DFT results

G₀W₀@r2SCAN gives CsGaP in P42/mcm, tetragonal an electrons' onset of fast impact ionisation by G0W0 of 4.7 eV, a holes' onset of fast impact ionisation by G0W0 of 4.0 eV, a lifetime of electrons 15 eV above the conduction bottom by G0W0 of 0.71 fs and a theoretical band gap by G0W0, as the ionisation rates use it of 1.65 eV.
G₀W₀@r2SCAN predicts that K2MgSi2Ti in P-4m2, tetragonal has an electrons' onset of fast impact ionisation by G0W0 of 1.8 eV, a theoretical band gap by G0W0, as the ionisation rates use it of 0.83 eV, a holes' onset of fast impact ionisation by G0W0 of 1.6 eV and a lifetime of electrons 15 eV above the conduction bottom by G0W0 of 0.31 fs.
G₀W₀@r2SCAN predicts that F5InOZn2 in Cmmm, orthorhombic has an electrons' onset of fast impact ionisation by G0W0 of 14.4 eV, a theoretical band gap by G0W0, as the ionisation rates use it of 4.62 eV, a holes' onset of fast impact ionisation by G0W0 of 12.6 eV and a lifetime of electrons 15 eV above the conduction bottom by G0W0 of 8.00 fs.